Compound & Space group & System & Method & Energy in RPBE above the mixture of its competing phases [meV per atom] \\
\hline
Zr2AlC MAX phase & P63/mmc & compare: mixture & RPBE against the same mixture relaxed again & 15 \\
Nb3SiC & Cmcm & compare: mixture & RPBE against the same mixture relaxed again & -7 \\
rhombohedral Ni₄Sb₃Te₅ & R3 & compare: mixture & RPBE against the same mixture relaxed again & 72 \\
hexagonal BaZnOTe & P6₃mc & compare: mixture & RPBE against the same mixture relaxed again & -31 \\
palmierite-type Ba₃Nb₂O₈ & R3̄m & compare: mixture & RPBE against the same mixture relaxed again & -49 \\